Simulation summary

Task: estimate the DFT-PBE result for In3Ga3Te5Se (Pm, No. 6) (remark: doubtful).
Answer: energy of mixing from InGaTe2 and InGaSe2 in the P2/m structure 9.788 meV/atom